Simulation summary

GeTe5Tl2 (P4/mbm, tetragonal) / r²SCAN+rVV10 / bulk modulus: 26 GPa
Fe2RhPt (Cmmm) / r²SCAN / elastic constant (C44): 132 GPa / elastic constant (C55): 69.7 GPa / elastic constant (C66): 133 GPa
BaFe4HoO7 (P1, triclinic) / r²SCAN+U / volume: 13.8 Å³/atom
Cl4I2TeTl2 (I4/m, tetragonal) / r²SCAN+rVV10 / quadrupole coupling size (I): 799 MHz / highest NQR line (I): 240 MHz / field gradient Vzz (Cl): 16.0 ×10²¹ V/m² / field gradient's asymmetry (Cl): 0.14 / quadrupole coupling size (Cl): 31.7 MHz / highest NQR line (Cl): 15.9 MHz